First-principles data

silicon dangling bond with back bonds to two oxygen atoms and one silicon atom near the interface of SiO2 with Si0.75Ge0.25(110) strained to match the silicon lattice, 1.4 Å into the amorphous SiO2 from interface 1, total charge 0, reaction: Si• + NH3 → Si-NH2 + H | r2SCAN meta-GGA (remark: one path at one site in one model; the released atom ends up bonded, not free; an end point may not be fully relaxed; more than one step, with one saddle converged; not checked against measurements) | saddle-point energy relative to the neutral dangling bond and NH3 at infinite separation: 0.42 eV